- triclinic Sr₂V₂O₇, at a temperature of 300 K: r2SCAN frequency below which heat is carried in 100 nm grains (50%) 53 cm-1, frequency below which heat is carried in 100 nm grains (90%) 170 cm-1
- Ca3Se2S in Immm, at 600 K: r2SCAN+rVV10 frequency below which heat is carried in 100 nm grains (50%) 92 cm-1, frequency below which heat is carried in 100 nm grains (90%) 156 cm-1
- double perovskite Ca₂ScTaO₆, at a temperature of 600 K: r2SCAN frequency below which heat is carried in 100 nm grains (50%) 82 cm-1, frequency below which heat is carried in 100 nm grains (90%) 293 cm-1
- defect chalcopyrite CdAl₂Se₄ in I4̄, at a temperature of 600 K: r2SCAN+rVV10 frequency below which heat is carried in 100 nm grains (50%) 40 cm-1, frequency below which heat is carried in 100 nm grains (90%) 102 cm-1
- spinel ZnMn₂O₄, at a temperature of 300 K: r2SCAN+U frequency below which heat is carried in 100 nm grains (50%) 97 cm-1, frequency below which heat is carried in 100 nm grains (90%) 330 cm-1
- Hf₂Ru₃Sb₂ in R3m, at a temperature of 300 K: r2SCAN frequency below which heat is carried in 100 nm grains (50%) 88 cm-1, frequency below which heat is carried in 100 nm grains (90%) 172 cm-1
- CaZn2P2 in P-3m1, at 300 K: r2SCAN frequency below which heat is carried in 100 nm grains (50%) 78 cm-1, frequency below which heat is carried in 100 nm grains (90%) 174 cm-1
- Sr₂P₂S₆ in P2₁/c, at a temperature of 300 K: r2SCAN frequency below which heat is carried in 100 nm grains (50%) 40 cm-1, frequency below which heat is carried in 100 nm grains (90%) 93 cm-1
- enargite-type Cu₃PSe₄, at a temperature of 300 K: r2SCAN frequency below which heat is carried in 100 nm grains (50%) 39 cm-1, frequency below which heat is carried in 100 nm grains (90%) 91 cm-1
- YCuZnP₂ in P3m1, at a temperature of 600 K: r2SCAN frequency below which heat is carried in 100 nm grains (50%) 68 cm-1, frequency below which heat is carried in 100 nm grains (90%) 151 cm-1
- Mn2FeNbO6 in R3, at 600 K: r2SCAN+U frequency below which heat is carried in 100 nm grains (50%) 79 cm-1, frequency below which heat is carried in 100 nm grains (90%) 198 cm-1
- Sr₂(CN₂)Cl₂ in C2/m, at a temperature of 600 K: r2SCAN frequency below which heat is carried in 100 nm grains (50%) 64 cm-1, frequency below which heat is carried in 100 nm grains (90%) 136 cm-1
- Fe2TiO5 in C2/c, at 300 K: r2SCAN+U frequency below which heat is carried in 100 nm grains (50%) 98 cm-1, frequency below which heat is carried in 100 nm grains (90%) 286 cm-1
- Mg₃MoN₄ in C2/m, at a temperature of 300 K: r2SCAN frequency below which heat is carried in 100 nm grains (50%) 108 cm-1, frequency below which heat is carried in 100 nm grains (90%) 264 cm-1
- Tl2SrO4 in Pnma, at 300 K: r2SCAN frequency below which heat is carried in 100 nm grains (50%) 62 cm-1, frequency below which heat is carried in 100 nm grains (90%) 164 cm-1
- La₂S₃ in Pnma, at a temperature of 300 K: r2SCAN+rVV10 frequency below which heat is carried in 100 nm grains (50%) 65 cm-1, frequency below which heat is carried in 100 nm grains (90%) 136 cm-1
- MgGeN₂ in Cm, at a temperature of 300 K: r2SCAN frequency below which heat is carried in 100 nm grains (50%) 152 cm-1, frequency below which heat is carried in 100 nm grains (90%) 287 cm-1
- ilmenite CdSnO₃ in R3̄, at a temperature of 300 K: r2SCAN frequency below which heat is carried in 100 nm grains (50%) 72 cm-1, frequency below which heat is carried in 100 nm grains (90%) 181 cm-1
- ScInS₃ in Cmc2₁, at a temperature of 600 K: r2SCAN+rVV10 frequency below which heat is carried in 100 nm grains (50%) 59 cm-1, frequency below which heat is carried in 100 nm grains (90%) 130 cm-1
- Ba₂Y(BO₃)₂Cl in P2₁/m, at a temperature of 300 K: r2SCAN frequency below which heat is carried in 100 nm grains (50%) 49 cm-1, frequency below which heat is carried in 100 nm grains (90%) 250 cm-1
- Ba2CaBi2 in Cmc21, at 600 K: r2SCAN+rVV10 frequency below which heat is carried in 100 nm grains (50%) 28 cm-1, frequency below which heat is carried in 100 nm grains (90%) 59 cm-1
- V(CO₃)₂ in P2₁/c, at a temperature of 300 K: r2SCAN+U frequency below which heat is carried in 100 nm grains (50%) 92 cm-1, frequency below which heat is carried in 100 nm grains (90%) 261 cm-1
- Mn₂VF₆ in P4₂/mnm, at a temperature of 300 K: r2SCAN+U frequency below which heat is carried in 100 nm grains (50%) 87 cm-1, frequency below which heat is carried in 100 nm grains (90%) 194 cm-1
- Sr₂SiTe₂Se₂ in P2₁/m, at a temperature of 300 K: r2SCAN+rVV10 frequency below which heat is carried in 100 nm grains (50%) 49 cm-1, frequency below which heat is carried in 100 nm grains (90%) 138 cm-1